Computed values

Calculations on a Pd$_{\mathrm{Cu}}$ center (site 1 of 3) in Co$_6$NiCu$_3$ intermetallic (#156) (doped with 16.7% palladium) with HSE yield a mean density of states in a window of roughly ±0.4 eV centred on E$_F$ of 0.315 states/eV per atom, a spin polarization near the Fermi level of -25.72 %, a net magnetic moment of the simulation cell (spin only) of 25.95 μB and a highest spin magnetic moment among all atomic sites of 2.190 μB. Calculations on a neutral Al interstitial in Al4NPAs2 (Pmm2) (32-atom cell) with HSE12 yield a mean density of states in a window of roughly ±0.4 eV centred on E$_F$ of 0.106 states/eV per atom. With HISS, we obtain for tantalum aluminum silicide (Ta$_5$AlSi$_2$) (#69) a mean density of states in a window of roughly ±0.4 eV centred on E$_F$ of 0.188 states/eV per atom. With GGA-PBEsol, we obtain for Sc$_5$Ir$_3$ intermetallic (#2) a mean density of states in a window of roughly ±0.4 eV centred on E$_F$ of 0.751 states/eV per atom.